Computed values

Compound  Symmetry  System  Method  Remark  Result
InGaZnO4  P2/m  complex formed by a Zn-on-Ga antisite and Li at the Zn position, Ga and Zn ordered in rows, charge +1, spin 3/2, about C1 symmetry, nucleus: Zn with 5 O at 1.94 to 2.20 Å, part of the defect, 5.18 Å from the atom with the most spin  HSE06  -  net spin on the atom (in its Voronoi cell) -0.004 electrons; net s spin on the atom (in its PAW sphere) -0.007 electrons; net p spin on the atom (in its PAW sphere) -0.010 electrons; net d spin on the atom (in its PAW sphere) 0.012 electrons
adsorbate-free TiN(100)  -  ordered monolayer of the carboxylic acid C13H23F3O2 (R-COOH → RCOO* + ½ H2, R = 12,12,12-trifluorododecyl), surface density 4.48 molecules per nm², 2 in each cell  rev-vdW-DF2  not checked against measurements  reaction energy per molecule (from the uncoated surface and the gas, negative if favourable) -3.25 eV; reaction energy per area (from the uncoated surface and the gas, negative if favourable) -14.6 eV/nm²; work function of the uncoated surface 3.19 eV
CO adsorbed on bare tetragonal W2N(001), of the β-Mo2N type  -  coverage 0.68 per nm², intact  rev-vdW-DF2  the surface is metastable, as it has a lower form  shortest bond from adsorbate C to surface W 2.02 Å
AlN  P6_3mc  Be substituting for Al at a mixed (a+c) threading dislocation, 1/3⟨11-23⟩ dislocation on (1-100), line parallel to [0001], energetically preferred core among those found, defect–defect distance along the line 10.0 Å  r2SCAN  -  distance from Be to its nearest atom (at the core, charge -1) 1.58 Å; Löwdin charge of Be (at the core, charge -1) 1.59 e; distance of its best site from the core's centre (charge -1) 4.7 Å; excess Voronoi volume of its best site in the clean core (charge -1) 6.3 %